Cd4SnTe5 (space group I4/mmm) by r2SCAN -> theoretical density 6.950 g/cm^3, ⟨d<sub>NN</sub>⟩ 3.030 Å, lattice parameter a 4.332 Å, c-axis lattice parameter 30.72 Å, average Cd-site bond length (6 nearest neighbors) 3.064 Å
triclinic ordered TaSb<sub>1.5</sub>As<sub>0.5</sub> (space group #1) by r2SCAN -> theoretical density 10.34 g/cm^3, ⟨d<sub>NN</sub>⟩ 2.764 Å, average nearest-neighbor distance around As (CN = 5) 2.771 Å, average nearest-neighbor distance around Sb (CN = 5) 2.892 Å
cubic cesium sodium iridium oxide Cs<sub>2</sub>NaIrO<sub>6</sub> (space group #225) by HSE06 -> theoretical density 5.769 g/cm^3, ⟨d<sub>NN</sub>⟩ 2.161 Å, lattice parameter a 8.726 Å, average Na-site bond length (6 nearest neighbors) 2.523 Å
I2SeSn3Te (space group Cm) by HSE06 -> theoretical density 5.103 g/cm^3, ⟨d<sub>NN</sub>⟩ 2.970 Å, lattice parameter a 14.59 Å, b 4.444 Å, c-axis lattice parameter 8.315 Å, conventional unit cell angle β 99.71 °